Calculated properties

1. tetragonal Co₂GeMn (P4/mmm, tetragonal): MVS mean density of states in a window of roughly ±0.4 eV centred on E_F 0.706 states/eV per atom, spin polarization around the Fermi energy -23.00 %, highest spin magnetic moment among all atomic sites 3.319 μB [expt.: Co2GeMn (Fm-3m): ordered moment = 3.61 μB (for Mn, spin moment, neutron scattering)]
2. orthorhombic ordered Ga₀.₅Al₀.₅Sb (C222, orthorhombic): HSE06 mean density of states in a window of roughly ±0.4 eV centred on E_F 0.308 states/eV per atom
3. AlB2-type magnesium diboride (P6/mmm, hexagonal), tin-for-magnesium substitution (SnMg), substituted fraction x = 1/24: r2SCAN+rVV10 mean density of states in a window of roughly ±0.4 eV centred on E_F 0.208 states/eV per atom
4. orthorhombic AgGa₂PtSr (Cmme, orthorhombic), cadmium-for-silver substitution (CdAg), substituted fraction x = 1/6: HSE06 mean density of states in a window of roughly ±0.4 eV centred on E_F 0.443 states/eV per atom
5. trigonal Hf₆IrSb₂ (P31m, trigonal): r2SCAN+D3(BJ) mean density of states in a window of roughly ±0.4 eV centred on E_F 0.556 states/eV per atom
6. trigonal Hf₅Si₃ (P3̄1m, trigonal): rev-vdW-DF2 mean density of states in a window of roughly ±0.4 eV centred on E_F 0.467 states/eV per atom
7. tetragonal IrRh₂Ti₃ (P4/mmm, tetragonal), niobium-for-titanium substitution (NbTi) (next to 8 Rh and 4 Ti), substituted fraction x = 1/12: v2-sregTM mean density of states in a window of roughly ±0.4 eV centred on E_F 0.961 states/eV per atom
8. orthorhombic CuFe₂S₃ (Pnma, orthorhombic): MS1 (remark: doubtful: the run may have ended in a false, metastable or unconverged electronic or spin state) mean density of states in a window of roughly ±0.4 eV centred on E_F 0.638 states/eV per atom